Within DFT-HSE06, Cs2AgSbCl6 double perovskite in Fm-3m is found to have a calculated minimum direct energy gap of 3.26 eV.